Calculated properties

C40 moly disilicide, O_Si, 1 in 18; r2SCAN+D3(BJ); calculated electronic gap between occupied and empty levels 0.000 eV
(001) Co2Cu5 surface (No. 12), 7.6 Å film; DFT-r2SCAN; N(E) within ~0.2 eV of EF 0.549 states/eV per atom; spin polarisation near the Fermi level -44.87 %; largest atomic spin magnetic moment 2.062 μ_B
(010) Ru3Ga2Al surface (No. 65), 6.3 Å film; PET-OMat-S (machine-learned potential); γ_surf 1.6 J m⁻²
Pd3Sb2S2 (No. 199), neutral B_i, 28-atom cell; DFT-r2SCAN; largest atomic shift in the host crystal 0.782 Å
MgIrP (P21/c); WC; N(E) within ~0.4 eV of EF 0.223 states/eV per atom
(010) Na2UO3 surface (No. 12), 5.1 Å film; DFT-HSE06; CBM depth below vacuum 1.8 eV
Sc3AlO6 (C2/m), Ti substituting for Sc (5-fold site), 1 in 12; DFT-PBEsol; total spin moment per cell 1 μ_B; largest atomic spin magnetic moment 0.634 μ_B
TiCrIrZn (No. 216); HSE12; N(E) within ~0.2 eV of EF 0.026 states/eV per atom; spin polarisation near the Fermi level 100 %; largest atomic spin magnetic moment 3.469 μ_B
Mg5Pd4Sn (P4/mmm), In substituting for Mg (site 3 of 3), 1 in 20; OFR2; N(E) within ~0.4 eV of EF 0.329 states/eV per atom
LiIrBi2O6 (R3), neutral O interstitial, 30-atom cell; DFT (LDA); N(E) within ~0.4 eV of EF 0.387 states/eV per atom
Sn3S5Se (No. 157); DFT (LDA); ΔHf -0.5 eV/atom
monoclinic arsenic(III) telluride, Mo_Te (site 1 of 3), 1 in 18; DFT (LDA) (remark: doubtful: it includes the strain energy of another functional's geometry); energy of substitution 2.2 eV
ScSbSeTe2, nanosheet; DFT-HSE06; calculated max. energy gap near EF 1.685 eV; calculated electronic gap between occupied and empty levels 1.685 eV
Ag2Ga2S3O (No. 5); DFT-PBEsol; ΔH_mix relative to AgGaS2 (I-42d) and AgGaO2 (I-42d) 26.88 meV atom⁻¹
Sc3Sb2Te (No. 12), Mn_Sb, 1 in 10; MACE-MPA-0 (machine-learned potential); energy of substitution 3.3 eV
SrBi2O4 (No. 12), Ca_Bi (site 2 of 2), 1 in 8; rVV10; total spin moment per cell 1 μ_B; largest atomic spin magnetic moment 0.284 μ_B
ordered Cd0.4Zn0.6S0.6Se0.4 (No. 8), neutral V_Cd (next to 1 S and 3 Se), 30-atom cell, from the pure elements; r2SCAN+rVV10 (remark: doubtful: it includes the strain energy of another functional's geometry); ΔEf 3.2 eV
ordered Ba5As0.5P2.5 (No. 38); PET-MAD-S 1.6 (machine-learned potential); volume per atom 36 A^3/atom
Rb2NaZrOF5 (No. 107); DFT-PBEsol; G_VRH 24.55 GPa; Young's modulus (Voigt–Reuss–Hill average) 62.11 GPa; elastic tensor component C44 22.93 GPa; transverse wave speed cT in a polycrystalline solid 2.454 km/s; θD from the mean sound velocity 321.5 K
TaRuPt2 (No. 123), neutral O_i, 32-atom cell; HSE03; N(E) within ~0.4 eV of EF 0.504 states/eV per atom
AgSn2As3 (No. 9), Al_Sn (site 2 of 2), 1 in 12; DFT-PBEsol; energy of substitution -0.5 eV
dicobalt germanide, (100)-oriented film, about 7 Å thick, with Ir for the outermost Co; DFT-r2SCAN (remark: doubtful); work function φ 4.8 eV
K2HgGeSe4 (I-42m), (100) surface, 15.9 Å film; HISS; calculated bandgap 2.9 eV
ScHfN2 (No. 123); DFT-PBEsol; calculated bandgap 0.0 eV
ω-titanium, Bi_Ti (11-fold site), 1 in 36; DFT-HSE06; N(E) within ~0.4 eV of EF 0.671 states/eV per atom
HfZr4MoN6 (P3m1), C substituting for N (site 4 of 6), 1 in 24; DFT-PBEsol; energy of substitution 2.1 eV
ZrAuIn (P-62m); DFT-HSE06 (remark: doubtful: it includes the strain energy of another functional's geometry); ΔHf -0.5 eV/atom
Ba2YPd3Sb4 (No. 21), Pb_Sb (site 2 of 3), 1 in 12; DFT-r2SCAN; N(E) within ~0.4 eV of EF 0.382 states/eV per atom
ordered Zr1.5Ti0.5B (No. 8); optB88-vdW; volume per atom 16 A^3/atom
B11 TiAg, vanadium incorporated on the Ti sublattice, 1 in 16; r2SCAN-L (remark: doubtful: it includes the strain energy of another functional's geometry); energy of substitution 0.7 eV
HfLiAu3Hg (No. 8); DFT-PBEsol; B0 104 GPa
ScPtGa (P31m); DFT-PBEsol; N(E) within ~0.4 eV of EF 0.570 states/eV per atom